Crystal, Space group, System, Theory, Remark, Result
tetragonal NbNi₂, I4/mmm, -, WC, -, density of states within about 0.2 eV of the Fermi level 0.586 states/eV per atom; mean Fermi velocity 3.398 10⁵ m/s
rhombohedral Ni₃Fe(112̄0) surface, R3̄m, 4.9 Å film, PBEsol, -, density of states within about 0.2 eV of the Fermi level 1.560 states/eV per atom; spin polarisation near the Fermi level -74.64 %; largest spin moment on one atom 2.948 μB
cubic ScRu₂Bi(110) surface, Fm3̄m, 9.1 Å film, rev-vdW-DF2, doubtful, density of states within about 0.2 eV of the Fermi level 0.742 states/eV per atom
monoclinic Sr₂Ir₂Sn, C2/c, -, HISS, -, density of states within about 0.2 eV of the Fermi level 0.102 states/eV per atom
orthorhombic Zr₂Ni₂In(100) surface, Cmmm, 7.8 Å film, BEEF-vdW, -, density of states within about 0.2 eV of the Fermi level 0.953 states/eV per atom
hexagonal GdCuCd(101̄0) surface, P6̄2m, 19.2 Å film, HSE03, -, density of states within about 0.2 eV of the Fermi level 0.657 states/eV per atom; spin polarisation near the Fermi level 28.32 %; largest spin moment on one atom 7.406 μB
V3Al, Cmmm, "(010) surface, 8.5 Å film", LDA, -, density of states within about 0.2 eV of the Fermi level 0.985 states/eV per atom
tetragonal LaRuIrGa₂(100) surface, I4̄m2, 6.5 Å film, PBEsol, -, density of states within about 0.2 eV of the Fermi level 0.709 states/eV per atom
tetragonal WPd₈(110) surface, I4/mmm, 11.6 Å film, SG4, -, density of states within about 0.2 eV of the Fermi level 0.837 states/eV per atom
tetragonal RhCu₄Zn₅(101) surface, P4/mmm, 8.7 Å film, vdW-DF-cx, -, density of states within about 0.2 eV of the Fermi level 0.369 states/eV per atom
tetragonal Pt₄Ni₃Sn(100) surface, I4/mmm, 3.9 Å film, AM05, -, density of states within about 0.2 eV of the Fermi level 1.466 states/eV per atom; spin polarisation near the Fermi level -63.10 %; largest spin moment on one atom 0.749 μB
monoclinic BaPt₂GeBi(100) surface, P2₁/m, 4.8 Å film, r²SCAN+SOC, doubtful, density of states within about 0.2 eV of the Fermi level 0.610 states/eV per atom